1. rhombohedral Sr$_{4}$CaO$_{5}$ (space group R-3m), temperature: 600: DFT (r2SCAN) κ$_{L}$ along c at 600 K (r2SCAN-BTE) 3.29 W m-1 K-1